{"formula": "ordered Ta0.5Nb0.5W", "sg": "F-43m", "case": "under an applied pressure of 3 GPa", "xc": "DFT-PBEsol", "lattice parameter a [angstrom]": 6.387, "ρ_calc [g/cm³]": 16.36, "average nearest-neighbor distance [angstrom]": 2.765, "minimum first-shell distance around Nb [angstrom]": 2.765, "longest Nb–X distance (X = first-shell neighbor) [angstrom]": 2.765, "volumetric strain [%]": -1.124}
{"formula": "ZrPt2Se6", "sg": "P-3m1", "xc": "GFN1-xTB (tight binding)", "remark": "doubtful: it relaxed to a cell whose proportions differ from the given one's by over 8%", "near-Fermi-level density of states (DOS, window half-width ≈ 0.2 eV) [states/eV per atom]": 0.401}